Calculated properties

Compound  Space group  System  Functional  Formation energy per atom [eV/atom]
monoclinic Br3 Ga1 Te3  C2/m  without spin polarization  r²SCAN+D4  -0.48